Simulation summary

low-density a-InGaZnO₄ model with ρ = 5.53 g·cm⁻³, 24 Zn atoms, quenched sample no. 3, free of defects; r2SCAN (remark: not checked against measurements; a learned potential made the glass); initial-state contribution to the zinc 1s binding-energy shift, averaged over the 3 atoms bonded to 3 O and referenced to the average of all zinc atoms: 0.45 eV; initial-state contribution to the zinc 1s binding-energy shift, averaged over the 17 atoms bonded to 4 O and referenced to the average of all zinc atoms: -0.09 eV; initial-state contribution to the zinc 1s binding-energy shift, averaged over the 4 atoms bonded to 5 O and referenced to the average of all zinc atoms: 0.04 eV
amorphous indium-zinc oxide (1:3 In:Zn), In atom (bonded to 5 O; to 6 O without the defect; 2.10 Å from the defect) at an O vacancy (charge +2; the missing O was bonded to 2 In and 2 Zn; nearest metals In at 2.1 Å, Zn at 2.6 Å, Zn at 2.6 Å, In at 2.7 Å and Zn at 3.2 Å); r2SCAN (remark: such values missed their lab check, which had only other elements; a learned potential made the glass; includes a lasting rearrangement of the glass); QCC C_Q for In-115: -272 MHz; quadrupole asymmetry parameter η: 0.73
Heusler Cu₂HfAl, single-crystalline, (111) top surface, in-plane current with I ⟂ [10-1], specularity parameter p = 0 at all surfaces; r2SCAN + a Boltzmann size-effect model (remark: not checked against measurements; its bulk resistivity comes from a calculation that missed its lab check); 295 K resistivity of a square nanowire, 5 nm × 5 nm cross-section: 37.0 uOhm cm; 295 K resistivity of a square nanowire, 10 nm × 10 nm cross-section: 24.5 uOhm cm; 295 K resistivity of a square nanowire, 20 nm × 20 nm cross-section: 18.4 uOhm cm
amorphous SiO2 of low density, one Kr atom, at one cell's bottleneck, in a ring of 9 Si and 9 O atoms, centred 2.58 Å from the nearest atom of the undisturbed glass, closest contact Kr to O 2.88 Å, at the transition state; r2SCAN+rVV10 (remark: the glass is a bond-switching model); highest harmonic normal-mode frequency of the gas species with the glass network fixed: 130 cm-1; harmonic wavenumber ν̃ of the 2nd highest guest mode in a rigid glass matrix: 40 cm-1
gaseous SnMe2(OMe)2, name: dimethoxodimethyltin; ωB97M-V//ωB97X-D3(BJ); O(2p) character of the hole left by vertical ionisation: 75 %; H(1s) character of the hole left by vertical ionisation: 13 %; C(2p) character of the hole left by vertical ionisation: 10 %; root-mean-square (RMS) radius of the orbital from which the electron is removed in vertical ionization: 1.6 Å
amorphous In-Ga-Zn oxide (In:Ga:Zn = 3:1:1), O atom (bonded to 3 In; 3.45 Å from the defect) at an O vacancy (charge +2; the missing O was bonded to 4 In; nearest metals In at 2.3 Å, In at 2.4 Å, In at 2.5 Å, In at 2.6 Å and In at 3.6 Å); r2SCAN (remark: such values missed their lab check; a learned potential made the glass); nuclear quadrupole coupling constant C_Q of ¹⁷O: 4.43 MHz; quadrupole asymmetry parameter η: 0.49
monoclinic HfO₂, substitutional Hg on the Hf site (Hg_Hf), charge -2, atom: O with 2 Hf at 1.96 to 2.05 Å and 1 Hg at 2.22 Å, 2.2 Å from the defect; PBEsol ΔSCF on r2SCAN geometries (remark: such values missed their lab check); O 1s XPS chemical shift vs. the equivalent site in the defect-free crystal: -0.94 eV; O 1s BE shift referenced to the mean over O sites in the pristine host: -1.18 eV
Si₃₂P₄O₇₄ supercell representing PSG with Si/P = 8, reaction P=O + H2O → P(OH)-OH of one molecule with one P=O bond, at one 1.45 Å bond chosen for a low-energy saddle point, where the P under attack has 4 O neighbours and the O of the double bond has 1 P; rev-vdW-DF2 on r2SCAN+rVV10 geometries (remark: not checked against measurements; the glass is a bond-switching model); pre-reactive complex energy relative to the separated reactants (free molecule and empty glass): -0.38 eV
gaseous SnFCl⁺, doublet, cation of: chlorofluorotin; ωB97X-D3(BJ); vibrational zero-point energy: 0.073 eV
aqueous reaction H2O + H14OSi9 (SMILES O[Si]12[SiH2][SiH]3[SiH2][SiH]([SiH2][SiH]1[SiH2]3)[SiH2]2) → H16O2Si9 (SMILES O[Si]1(O)[SiH2][SiH]2[SiH2][SiH]([SiH3])[SiH2][SiH]1[SiH2]2), pure water as a continuum only, non-dissociated solutes at 1 mol/L; ωB97M-V/C-PCM//B3LYP-D4 (remark: checked against only a few measurements); Gibbs free energy change for the reaction at 25 °C: -79.2 kJ/mol
gas-phase dissociative electron attachment e⁻ + AlMe2(vinyl) → AlMe(vinyl) + CH3⁻; CCSD(T)//ωB97X-D3(BJ) (remark: not checked against measurements); 0 K thermochemical limit for the reaction: 3.51 eV
TaN (space group P-6m2), interstitial B, another low site, B next to 3 N, 1.70 Å from the nearest ideal N site; r2SCAN; minimum B-N distance: 1.63 Å
gas-phase reaction SnH3(OtBu) → SnH3(OH) + Me2C=CH2; CCSD(T)//PBE0-D3(BJ) (remark: not checked against measurements); ΔH‡ (298 K), one step: 248.5 kJ/mol
amorphous Si3N4 with 4.3 NH2 and 4.3 NH per nm², reaction [C2H2N3]* + MoCl5 → Cl* + [C2H2N3]MoCl4 at a full inhibitor layer of 1,2,4-triazole (bound by triazole + NH2* → C2H2N3* + NH3; 3.4 per nm²), less one molecule per cell,, 1.16 nm² cell, gas at 10 Pa; transition-state theory on HSE06-D3(BJ)//r2SCAN+rVV10 (remark: not checked against measurements; its edge-sharing tetrahedra may be unusually reactive; one patch of a glass that a learned potential made; the slab has a lower form; with estimated vibrations); log10 of the net rate per site in s⁻¹ at 250 °C, ignoring competing reactions: -6.6; log10 of the net rate per site in s⁻¹ at 400 °C, ignoring competing reactions: -3.7; log10 of the net rate per site in s⁻¹ at 550 °C, ignoring competing reactions: -3.2
isolated slab of 6 cation layers cleaved from bulk rutile GeO₂ (P42/mnm) along the (101) plane, 2×1 lateral supercell (A = 46 Å²), top and bottom surfaces each carrying 1 NH₃; r2SCAN+rVV10 (remark: not checked against measurements); interlayer spacing between cation layers 1 and 2 (numbered from the surface, averaged over both faces): 2.370 Å; interlayer spacing between cation layers 2 and 3 (numbered from the surface, averaged over both faces): 2.422 Å; interlayer spacing between cation layers 3 and 4 (numbered from the surface, averaged over both faces): 2.403 Å
Si, Naᵢ migration, path: the lowest for long-range travel, charge +1; r2SCAN (remark: this method missed its lab check); lowest eigenvalue of the saddle-point elastic dipole tensor relative to the orientation-averaged ground state (positive for lattice expansion): -5.3 eV; intermediate principal component of the activation elastic dipole, saddle point minus orientation-averaged ground state (positive if it expands the crystal): 5.8 eV; max. principal value of the migration dipole tensor, transition state minus orientational average of the ground state (> 0 for expansion): 5.8 eV